Calculated properties

disilicon dinitride oxide (Cmc2$_{1}$), Ni$_{\mathrm{Si}}$ center, charge 0, spin 2, about C1 symmetry, nucleus: Si with 1 O at 1.61 Å and 3 N at 1.71 to 1.76 Å, 3.1 Å from the atom with the most spin / r2SCAN on HSE06 geometries (remark: the isotropic part lacks core polarization) / isotropic ²⁹Si hyperfine coupling a 6.64 MHz / axial ²⁹Si hyperfine coupling b (A∥ = a + 2b) -0.28 MHz
the reactant complex of the gas-phase protolysis WO2(OH)Cl + H2O → WO2(OH)2 + HCl, singlet / ωB97M-V//ωB97X-D3(BJ) (remark: not checked against measurements) / enthalpy at 298 K relative to the separated reactants -43.8 kJ/mol
amorphous Ga-Zn mixed oxide with a molar Ga-to-Zn ratio of 2:1, O atom (bonded to 3 Ga; 2.84 Å from the defect) at an O vacancy holding two H (charge 0; as two H on metals; the missing O was bonded to 3 Ga; nearest metals Ga at 1.8 Å, Ga at 2.1 Å, Ga at 2.2 Å, Zn at 3.4 Å and Ga at 3.5 Å) / DFT (r2SCAN) (remark: such values missed their lab check; a learned potential made the glass) / quadrupole coupling C_Q of ¹⁷O 5.38 MHz / field-gradient asymmetry η 0.82
C(100)-(2×1):H diamond, one H per dimer atom, loaded with 1.0 adsorbed HF per nm², reaction HF(g) → HF(surface, split or whole), in-plane supercell area: 1.01 nm2 / RPBE//r2SCAN+rVV10 (remark: r2SCAN+rVV10 missed its lab check on metals; a rebuilt layer, which a real surface needn't reach) / mean reaction energy (from zero up to this coverage) 1.69 eV